[hybrid DFT (HSE06)] orthorhombic InZnLaS3 (space group Pnma): calculated energy band gap = 1.77 eV
[hybrid DFT (HSE06)] Ca2V(HPO4)2(PO4)·H2O (space group C2/c): calculated energy band gap = 3.37 eV
[hybrid DFT (HSE06)] triclinic C15H12Cl2O2 (space group P-1): calculated energy band gap = 4.69 eV
[hybrid DFT (HSE06)] Tl2MnNp2S6 (space group C2/m): calculated energy band gap = 2.00 eV
[hybrid DFT (HSE06)] tetragonal La3O4At (space group P4/mmm): calculated energy band gap = 3.84 eV
[hybrid DFT (HSE06)] Th3P4-type Ce3S4: calculated energy band gap = 0.00 eV
[hybrid DFT (HSE06)] monoclinic Ti2YKO6 (space group C2/c): calculated energy band gap = 5.72 eV
[hybrid DFT (HSE06)] Sr4PBr5 (space group C2/m): calculated energy band gap = 2.79 eV
[DFT (r2SCAN)] monoclinic VInCa2O6 (space group P21/c): calculated energy band gap = 2.30 eV
[hybrid DFT (HSE06)] C20H14CuN10O14S4 (space group P-1): calculated energy band gap = 2.68 eV
[hybrid DFT (HSE06)] monoclinic NiGeSe (space group P21/c): calculated energy band gap = 0.00 eV
[hybrid DFT (HSE06)] rhombohedral BiY2P (space group R-3m): calculated energy band gap = 0.00 eV
[hybrid DFT (HSE06)] monoclinic ZrAg3Cl7 (space group Cm): calculated energy band gap = 3.50 eV
[hybrid DFT (HSE06)] monoclinic AgTeCl (space group C2/m): calculated energy band gap = 0.00 eV
[hybrid DFT (HSE06)] triclinic V3Bi3Sr2O14 (space group P-1): calculated energy band gap = 4.18 eV
[DFT (r2SCAN)] K2NaNpO5 (space group Immm): calculated energy band gap = 1.25 eV
[hybrid DFT (HSE06)] Sc2PtSi2 (space group Immm): calculated energy band gap = 0.00 eV
[DFT (r2SCAN)] tetragonal AuPd6V (space group P4/mmm): calculated energy band gap = 0.00 eV
[hybrid DFT (HSE06)] hexagonal Sr4OBr6 (space group P63mc): calculated energy band gap = 5.73 eV
[r2SCAN+rVV10] monoclinic Au2CuRbS2 (space group C2/m): calculated energy band gap = 1.33 eV
[hybrid DFT (HSE06)] RhPdCuSn (space group F-43m): calculated energy band gap = 0.00 eV
[DFT (r2SCAN)] rhombohedral GaAg6MgBa2 (space group R-3m): calculated energy band gap = 0.00 eV
[hybrid DFT (HSE06)] triclinic NiTl2AsF6 (space group P-1): calculated energy band gap = 1.95 eV
[hybrid DFT (HSE06)] orthorhombic PdBaSe2 (space group Cmcm): calculated energy band gap = 1.02 eV
[hybrid DFT (HSE06)] monoclinic In2CuAgTe2Se2 (space group C2): calculated energy band gap = 0.78 eV
[hybrid DFT (HSE06)] orthorhombic GaCu5Se6 (space group Fmm2): calculated energy band gap = 0.00 eV
[hybrid DFT (HSE06)] monoclinic C7H6BNO2 (space group P21/c): calculated energy band gap = 4.38 eV
[hybrid DFT (HSE06)] rhombohedral Rb7N12Cl (space group R-3): calculated energy band gap = 1.15 eV
[hybrid DFT (HSE06)] monoclinic C17H17BrO5 (space group P21): calculated energy band gap = 4.63 eV
[DFT (r2SCAN)] monoclinic In2ZnLa8 (space group C2/m): calculated energy band gap = 0.00 eV
[hybrid DFT (HSE06)] tetragonal NiK4O4 (space group P42/nmc): calculated energy band gap = 1.91 eV
[hybrid DFT (HSE06)] monoclinic CaGe2NbO7 (space group C2): calculated energy band gap = 2.17 eV